At the DFT (r2SCAN) level, Sr3Pt7Au2 (space group R-3m) shows a bulk elastic modulus of 138 GPa.
At the DFT (r2SCAN) level, Sr2Ga7Sn (space group P-4m2) shows an electric field gradient (EFG) V_zz at strontium nuclei of 1.41 ×10²¹ V/m², a strontium electric field gradient (EFG) asymmetry parameter of 0.32, a Sr quadrupolar coupling magnitude of 10.4 MHz, a highest-frequency Sr NQR line of 1.72 MHz, an electric field gradient (EFG) V_zz at tin nuclei of -12.7 ×10²¹ V/m² and a tin electric field gradient (EFG) asymmetry parameter of 0.00.
At the DFT (r2SCAN) level, PuNH (space group F-43m) shows a μ_Pu of 3.67 Bohr magnetons.
At the DFT (r2SCAN) level, HfZr3Sb4 (space group P3m1) shows a wavelength of the dip in reflectivity of 500 nm and a reflectance at the dip of 41 %.